Calculated properties

OH-terminated amorphous TiO$_2$ (4.1 OH nm⁻²), reaction O-H* + Ru(EtCp)2 → O-Ru(EtCp)* + EtCpH (Ru(EtCp)2 = bis(ethylcyclopentadienyl)ruthenium) at a full inhibitor layer of aniline (bound by aniline + OH* → C6H6N* + H2O; 2.7 per nm²), less one molecule per cell,, 1.46 nm² of surface per supercell | r2SCAN+rVV10 (remark: not checked against measurements; one patch of a glass that a learned potential made; the separated products may be too high) | reaction energy (from the separated reactants to the separated products) 0.65 eV